Simulation summary

The reaction Cu* + Cl* + Hdmae(g) → Cu(dmae)* + HCl(g) (dmae = 2-dimethylaminoethoxide) at a top Cu atom (originally bonded to 3 Cl) on CuCl(110) (1.60 nm² cell) was studied in RPBE//r2SCAN+rVV10 (remark: not checked against measurements; the whole slab distorted, so it may not be the real surface), where its reaction energy of ligand uptake equals 1.11 eV.
Within HSE06, Se at the O position in monoclinic O₂Zr (P2₁/c, no. 14) (q = +1, S = 1/2, 3-fold coordinated O site with a mean Zr–O distance of 2.09 Å, approximate C1 symmetry) (remark: this charge is never the stable one) is found to have a N↑ − N↓ summed over all O atoms of 0.42 electrons, a N↑ − N↓ summed over all Se atoms of 0.54 electrons and a N↑ − N↓ summed over all Zr atoms of 0.04 electrons.
Within r2SCAN+rVV10//rev-vdW-DF2, H₂O₂ on CO-precovered Ir(111) (7.8 CO/nm²) (slab cell with a surface area of 1.03 nm²) (remark: the same calculation in rev-vdW-DF2 missed its lab check on clean surfaces; it binds differently on the clean surface) is found to have an adsorption energy relative to that on the clean surface (positive = destabilized) of 0.22 eV.
CH3CH(CH3)O adsorbed on Pt(111) was studied in r2SCAN+rVV10//rev-vdW-DF2 (remark: the same calculation in rev-vdW-DF2 missed its lab check), where its formation energy relative to CH₄(g), H₂O(g) and H₂(g) equals 2.16 eV.
Reacted NiCp2 (turned into C11H13Ni (with CH3 from the slab, on Si)) on trimethylsilylated α-cristobalite SiO₂(101) (2.4 OSiMe3/nm², 2.4 OH/nm²) (coverage 0.61 × 10¹⁴ cm⁻²) was studied in r2SCAN on r2SCAN+rVV10 geometries (remark: one of several forms of this termination; other products may be lower), where its change in vacuum level on adsorption (after minus before) equals 0.05 eV.
The band of the bend of CH bonded to two C and Hf (mixed with the C-C stretch of CH bonded to two C and Hf; the 4th highest in wavenumber of 6 such; 2 modes per cell) at the reacting site after the step Si-H* + Hf(MeCp)2Me(OMe) → Si-Hf(MeCp)2(OMe)* + CH4 on Si(100)-(2×1), with one H on each dimer atom (1.2 nm² cell) was studied in PBEsol (remark: not checked against measurements; the product may have lower forms; rough, from few k-points), where its IIR per cell (in-plane, x + y) equals 17 km/mol.
An N atom (bonded to 5 Ti at 2.04 to 2.09 Å; 2.7 Å from the defect's centre; 2.2 Å into the electrode from the electrode's outer plane) at Si on Ti's site (0.5 Å outside the electrode's outer plane) in a stack of m-phase HfO₂(010) film between TiN(001) contacts was studied in r2SCAN ΔSCF (remark: atoms' shifts narrowly missed their lab check; one small model of the interface; the stack has a lower, rebuilt form), where its N 1s BE (vs. EF, calibrated to one measured line) equals 396.59 eV and its N 1s binding energy shift with respect to the average peak position within the electrode without the defect equals -0.44 eV.
An O atom (of a hydroxyl; neighbours Ga at 2.07 Å (which has 5 O), In at 2.24 Å (6 O), In at 2.26 Å (6 O); H at 0.978 Å; 0.98 Å from the defect) at interstitial H (charge +1; as a hydroxyl; nearest metals In at 2.4 Å, Ga at 2.5 Å, In at 2.6 Å, Ga at 3.0 Å and Ga at 3.4 Å) in amorphous indium gallium oxide with an atomic In:Ga ratio of 1:5 (convolved with a 1 eV broadening function, energies calibrated on the observed peak of ZnO) was studied in r2SCAN with a full core hole (remark: such values missed their lab check; a learned potential made the glass), where its photon energy at which the O K-edge absorption cross section first reaches 0.25 Mb equals 533.80 eV, its O K-edge XAS intensity-weighted average energy (IWAE, 528–548 eV) equals 539.52 eV, its location of the 1st of 3 maxima in the O K-edge absorption cross-section equals 535.9 eV, its E_peak (O K-edge XAS, 2nd of 3 peaks) equals 539.4 eV and its O K-edge XANES peak position (peak 3 of 3) equals 542.0 eV.
The reaction Si-O + HCl → Si-Cl + H-O of one molecule with one Si-O bond in a-HfSiO₄ (one scissile bond (1.61 Å, chosen for a low TS), attacked Si center bound to 4 O, leaving-group O to 1 Si and 1 Hf at 109° to the scissile bond) was studied in r2SCAN+rVV10 (remark: this method missed its lab check on reaction energies; a learned potential made the glass; other bonds change too; the search is unsure in glasses with a metal; the molecule splits at another bond first; the attacked bond doesn't fully break), where its Gibbs energy of reaction ΔrG (25 °C, all partial pressures 1 bar) equals 0.57 eV, its Gibbs energy of reaction ΔrG (400 °C, all partial pressures 1 bar) equals 1.16 eV and its Gibbs energy of reaction ΔrG (900 °C, all partial pressures 1 bar) equals 1.91 eV.
Within PBEsol on HSE06 geometries, Sr on Ga's site in wurtzite GaN (P63mc) (charge +1, spin 1, about Cs symmetry, nucleus: Ga with 4 N at 1.92 to 1.96 Å, 1.96 Å from the atom with the most spin, mean of 2 alike) is found to have a ⁶⁹Ga quadrupole coupling constant of 15.7 MHz and a net unpaired spin inside the atomic Voronoi polyhedron of -0.003 electrons.
Within r2SCAN with a full core hole, an O atom (neighbours Ga at 1.92 Å (which has 5 O), Zn at 1.93 Å (4 O), Zn at 1.94 Å (4 O)) in amorphous gallium zinc oxide with an atomic Ga:Zn ratio of 1:2 (quenched structure 2, no defects, broadening of 1 eV, energy axis shifted so the ZnO peak matches experiment) (remark: such values missed their lab check; a learned potential made the glass) is found to have a photon energy at which the O K-edge absorption cross section first reaches 0.25 Mb of 531.71 eV, an O K-edge XAS intensity-weighted average energy (IWAE, 528–548 eV) of 538.78 eV, a location of the 1st of 3 maxima in the O K-edge absorption cross-section of 533.6 eV, an E_peak (O K-edge XAS, 2nd of 3 peaks) of 537.9 eV and an O K-edge XANES peak position (peak 3 of 3) of 545.9 eV.
Within HISS, an O vacancy with added 2 F near the interface of amorphous ZrO2 on amorphous SiO2 (1.2 Å into the amorphous ZrO2 from interface 1) (remark: one site in one model; the defect moves or rebonds away from this site; a lower structure may be missing; not checked against measurements) is found to have an Eb relative to 2 free F atoms (positive if bound), EF at the VBM of a-ZrO₂ of 2.13 eV and a binding energy of 2 F relative to free atoms (positive = bound), with the Fermi level at midgap of amorphous ZrO₂ of 7.98 eV.
The reaction PH3(g) + Cl* → PH2* + HCl(g) (exchange with a surface group; the two bonds swap partners) at a surface Sn atom next to Ge on (2×1) phase of Cl-covered Ge(001) (in-plane supercell area 2.56 nm²) was studied in transition-state theory on ωB97M-V//r2SCAN+rVV10 with a CCSD(T) cluster correction (remark: not checked against measurements), where its log10(rate/s⁻¹) per free site from the gas at 1 Torr, 300 °C equals -3.3, its log10(rate/s⁻¹) per free site from the gas at 1 Torr, 400 °C equals -2.5 and its log10(rate/s⁻¹) per free site from the gas at 1 Torr, 500 °C equals -1.9.
Nb_2 cluster supported on a MoTe₂ monolayer was studied in r2SCAN+rVV10 (remark: this method missed its lab check; reactions weren't searched for, so a lower one may exist), where its energy of the surface-bond-breaking configuration relative to the lowest-energy intact configuration equals -4.29 eV.
interstitial H in amorphous In-Si-Zn-O with an In:Si:Zn atomic ratio of 3:1:2 (realization no. 6 of the 145-atom cell, electron chemical potential at the CBM, atomic reference ½H₂) was studied in DD-PBE0 (remark: a learned potential made the glass; not checked against measurements; includes a lasting rearrangement of the glass), where its E_form at the most stable site (OH beside 2 trapped e⁻, q = -1) equals -0.72 eV.
Within r2SCAN, an O atom (bonded to 1 Ga and 2 Zn; 2.89 Å from the defect) at interstitial H (charge +1; as a hydroxyl; nearest metals Zn at 2.3 Å, Ga at 2.3 Å, Zn at 2.8 Å, Ga at 2.9 Å and Ga at 3.0 Å) in amorphous mixed oxide of indium, gallium and zinc in the atomic proportions 1:3:2 (remark: such values missed their lab check; a learned potential made the glass; includes a lasting rearrangement of the glass) is found to have an electric quadrupole coupling constant C_Q of the O-17 nucleus of -2.71 MHz and a quadrupolar asymmetry of 0.17.
Within HSE06, Ca on Al's site next to interstitial H in α-Al2O3 (R-3c) (charge +1, spin 1/2, about C1 symmetry, nucleus: Al with 6 O at 1.79 to 2.24 Å, 2.24 Å from the atom with the most spin) (remark: the isotropic part lacks core polarization) is found to have a smallest-magnitude principal component of A(²⁷Al) of -20.3 MHz, an aluminum-27 A-tensor principal value ranked second by magnitude of -21.3 MHz and a largest-magnitude principal component of A(²⁷Al) of -21.8 MHz.
(CH₃)₂NNH₂* → N(CH₃)₂* + NH₂* on Mo(110) precovered with 10.7 O atoms/nm² (slab cell with a surface area of 1.12 nm²) was studied in harmonic transition-state theory on optB88-vdW//rev-vdW-DF2 (remark: the same calculation in rev-vdW-DF2 missed its lab check on clean surfaces' barriers; the layer rearranges into a higher form than its reference, and a lower one may exist; the layer has a lower arrangement that the search missed), where its decadic logarithm of the forward rate coefficient in s⁻¹ at 200 °C equals 7.2, its decadic logarithm of the forward rate coefficient in s⁻¹ at 300 °C equals 8.3 and its decadic logarithm of the forward rate coefficient in s⁻¹ at 400 °C equals 9.1.
The reaction H2O → OH* + H* (dissociative adsorption) on bare Re(0001) (1.05 nm² cell) was studied in r2SCAN+rVV10 (remark: not checked against measurements), where its precursor-state adsorption energy before reaction (negative = bound) equals -0.71 eV and its product energy referenced to the separated reactants equals -1.79 eV.
Within r2SCAN-D4//ωB97X-D3(BJ), the gas-phase dissociative electron attachment e⁻ + YCl2(NMe2) → YCl2⁻ + NMe2 (remark: not checked against measurements) is found to have a reaction threshold energy from thermochemistry at 0 K of 2.42 eV.
an extra Ge atom in organosilicate low-k glass (SiCOH) with one methyl group bonded to each Si (in the 0 charge state, mean over the most stable site of each cell) was studied in DD-PBE0 on r2SCAN geometries (remark: not checked against measurements; the glass is a bond-switching model), where its solution energy relative to a free germanium atom equals -1.70 eV.
cubic AlN (F4̄3m, no. 216) ([111] tensile deformation with full transverse and shear relaxation) was studied in r2SCAN, where its lateral strain ε_lat normal to the plane containing the load axis and [11̄0] at 15% longitudinal tensile strain equals -0.8 %, its lateral strain ε_lat normal to the plane containing the load axis and [11̄0] at 16.2% longitudinal tensile strain equals -0.8 % and its lateral strain ε_lat normal to the plane containing the load axis and [11̄0] at 17.5% longitudinal tensile strain equals -0.7 %.
Within r2SCAN, polar orthorhombic (Pca21) HfO2 with Nd on 6.25% of the cation sites and compensating vacancies on 1.56% of the O sites ((111) film at 0% biaxial strain, one quasi-random Hf30Nd2O63 cell, uniform polarization reversal through the tetragonal structure) (remark: not checked against measurements; the tetragonal structure is distorted) is found to have a ferroelectric switching barrier of 65.0 meV per formula unit, a ΔE(reversed − initial), same dopant site occupancy of 35.2 meV per formula unit and a half of the polarisation reversal 2P_s along the c-axis of 46.7 μC cm⁻².
An O atom (bonded to 2 Ga and 1 Zn; 3.19 Å from the defect) at an O vacancy (charge 0; the missing O was bonded to 3 Ga; nearest metals Ga at 1.4 Å, Ga at 1.5 Å, Ga at 2.8 Å, Ga at 3.4 Å and Ga at 3.6 Å) in amorphous Ga-Zn oxide (Ga:Zn = 2:1) was studied in r2SCAN (remark: such values missed their lab check; a learned potential made the glass; includes a lasting rearrangement of the glass; the sign means little, as η is near 1), where its electric quadrupole coupling constant C_Q of the O-17 nucleus equals -5.17 MHz and its quadrupolar asymmetry equals 0.96.